formula  space group  case  method  remark  result  measured
C14 Laves phase TmRu2  -  -  a calculation of the electrons' pair interaction (RPA screening on LDA's bands, with Morel-Anderson retardation)  -  renormalized Coulomb parameter μ* at a phonon frequency of 25 meV 0.13  -
Cr3Si-type V3As  -  -  anisotropic Eliashberg theory in r²SCAN  -  r2SCAN superconducting critical temperature from the anisotropic Eliashberg equations 0.8 K  superconducting temperature = 0.2 K (A15 (Cr3Si type))
Mg2Sn2As3P  C2  -  r²SCAN, without spin-orbit coupling, over all directions  -  conduction-band effective mass 0.12 m_e  -
chalcopyrite lithium aluminum telluride  -  -  strained cells' levels (r²SCAN, without spin-orbit coupling)  -  conduction-band deformation potential 2.7 eV  -
PtAu2Sn4  R-3m  -  r²SCAN+rVV10  -  calculated energy band gap 0.0 eV  -
sodium triniobate  Pmmn  -  DFT (r2SCAN)  -  rigidity modulus 25 GPa; elastic modulus (E) 67 GPa  -
Pd5B  P2_1/c  (11-2) surface  DFT (r2SCAN)  -  work function 4.8 eV  -
Sc3Fe7B2  R-3m  (01-18) surface  DFT (r2SCAN)  -  work function 3.9 eV  -
MAX-phase Ti2GaN  -  -  DFT (r2SCAN)  -  λ⟨ω²⟩ (r2SCAN, with any SOC correction) 414 meV²; Allen-Dynes logarithmic average frequency ω_ln (r2SCAN, any SOC correction included) 28.2 meV  -
Ga5P3Te3  Pmm2  -  Boltzmann equation in the hybrid HSE06  k-mesh untested  max-to-min anisotropy ratio of the phonon thermal conductivity at room temperature from HSE06 BTE calculations 3.19; lowest directional lattice thermal conductivity at room temperature from the Boltzmann transport equation with HSE06 3.32 W/(m·K); average κ_L at room temperature (HSE06, BTE) 5.91 W/(m·K); directionally averaged HSE06 κ_L at room temperature with 20 nm grains 2.23 W/(m·K)  -
MgBe2N2  P-3m1  bands: hse06, direction: fastest, kelvin: 300, field: 100, length: 50, alpha: 0.73  ensemble Monte Carlo (on r²SCAN's valleys corrected by HSE06, with an input set by hand)  with an input chosen by hand  electron mobility parallel to the electric field (Monte Carlo) 240 cm² V⁻¹ s⁻¹  -
La3Mg7Tl4  Immm  (012) surface  DFT (r2SCAN)  -  work function 3.4 eV  -
cubic barium chloride  Fm-3m  -  HSE06, on the structure from r²SCAN+rVV10  -  high-frequency dielectric constant (HSE06) 2.76  -
LaIr2Al2  P4/nmm  -  DFT (r2SCAN)  -  ΔH_f -1.0 eV/atom  -
Ta2CN  P4/mmm  -  DFT (r2SCAN)  -  rigidity modulus 189 GPa; elastic modulus (E) 481 GPa  -
MoAl4  Cm  -  DFT (PBEsol)  -  mass density 4.28 g/cm³; energy relative to competing phases 26 meV per atom; DOS at the Fermi level 0.41 per eV per atom  density = 4.287 g/cm³ (X-ray)